Simulation summary

clean monoclinic HfO2(-111), ordered monolayer of the carboxylic acid C12H25NO2 (R-COOH → RCOO* + H*, R = 11-aminoundecyl, H* on a surface anion)
functional: optB88-vdW on rev-vdW-DF2 geometries
remark: not checked against measurements; a small difference, which magnifies errors
grafting energy per additional molecule between grafting densities of 2.29 and 4.58 nm⁻² (negative = favourable): -3.2 eV

uncovered (110) surface of SnO2 with the rutile structure, ordered monolayer of the alcohol C4H10O (R-OH → RO* + H*, R = butyl, H* on a surface anion)
functional: rev-vdW-DF2
remark: not checked against measurements; sensitive to the slab's thickness; a small difference, which magnifies errors; at one density or more, protons moved, so the layer isn't quite the equation's product
grafting energy per additional molecule between grafting densities of 3.11 and 4.66 nm⁻² (negative = favourable): -1.1 eV